Calculated properties

Crystal  Space group  Theory  Result
Ca2ScAu4Ga3  No. 115  r²SCAN  plasma frequency 4.01 eV; rms Fermi velocity 5.15 ×10⁵ m/s; resistivity times mean free path 16.9 ×10⁻¹⁶ Ω m²; lowest plasma frequency 3.00 eV; highest plasma frequency 4.43 eV; resistivity times mean free path along best axis 14.0 ×10⁻¹⁶ Ω m²
Sc6Mg5Tl  Cmmm  r²SCAN  plasma frequency 2.58 eV; rms Fermi velocity 2.77 ×10⁵ m/s; resistivity times mean free path 22.6 ×10⁻¹⁶ Ω m²; lowest plasma frequency 2.39 eV; highest plasma frequency 2.90 eV; resistivity times mean free path along best axis 18.1 ×10⁻¹⁶ Ω m²
Ag3Sn  No. 225  r²SCAN  plasma frequency 6.71 eV; rms Fermi velocity 12.2 ×10⁵ m/s; resistivity times mean free path 13.5 ×10⁻¹⁶ Ω m²
CaAgGa2Al2  No. 164  r²SCAN  plasma frequency 5.30 eV; rms Fermi velocity 8.56 ×10⁵ m/s; resistivity times mean free path 15.6 ×10⁻¹⁶ Ω m²; lowest plasma frequency 4.83 eV; highest plasma frequency 6.13 eV; resistivity times mean free path along best axis 12.3 ×10⁻¹⁶ Ω m²
Y2MgIr2  Immm  r²SCAN  plasma frequency 3.61 eV; rms Fermi velocity 4.75 ×10⁵ m/s; resistivity times mean free path 19.0 ×10⁻¹⁶ Ω m²; lowest plasma frequency 3.06 eV; highest plasma frequency 4.10 eV; resistivity times mean free path along best axis 14.4 ×10⁻¹⁶ Ω m²
MgPt7Ge2  I4/mmm  r²SCAN  plasma frequency 3.84 eV; rms Fermi velocity 4.26 ×10⁵ m/s; resistivity times mean free path 16.5 ×10⁻¹⁶ Ω m²; lowest plasma frequency 3.60 eV; highest plasma frequency 3.95 eV; resistivity times mean free path along best axis 16.2 ×10⁻¹⁶ Ω m²
SrAg2In5  No. 71  r²SCAN  plasma frequency 5.01 eV; rms Fermi velocity 8.84 ×10⁵ m/s; resistivity times mean free path 18.0 ×10⁻¹⁶ Ω m²; lowest plasma frequency 4.38 eV; highest plasma frequency 5.73 eV; resistivity times mean free path along best axis 13.9 ×10⁻¹⁶ Ω m²
Gd4PdGa12  No. 229  r²SCAN  plasma frequency 3.44 eV; rms Fermi velocity 6.19 ×10⁵ m/s; resistivity times mean free path 27.7 ×10⁻¹⁶ Ω m²
Gd3CoAl3Ge2  P-62m  r²SCAN  plasma frequency 2.28 eV; rms Fermi velocity 4.06 ×10⁵ m/s; resistivity times mean free path 40.8 ×10⁻¹⁶ Ω m²; lowest plasma frequency 2.22 eV; highest plasma frequency 2.38 eV; resistivity times mean free path along best axis 36.2 ×10⁻¹⁶ Ω m²
Heusler Rh2MnGe  No. 225  r²SCAN  plasma frequency 4.70 eV; rms Fermi velocity 6.51 ×10⁵ m/s; resistivity times mean free path 15.5 ×10⁻¹⁶ Ω m²; spin polarisation of current 91 %
Zr9Mo4Si  No. 194  r²SCAN  plasma frequency 1.82 eV; rms Fermi velocity 1.84 ×10⁵ m/s; resistivity times mean free path 30.5 ×10⁻¹⁶ Ω m²; lowest plasma frequency 1.41 eV; highest plasma frequency 2.43 eV; resistivity times mean free path along best axis 18.6 ×10⁻¹⁶ Ω m²
Ta6IrSb  No. 200  r²SCAN  plasma frequency 2.09 eV; rms Fermi velocity 2.12 ×10⁵ m/s; resistivity times mean free path 27.2 ×10⁻¹⁶ Ω m²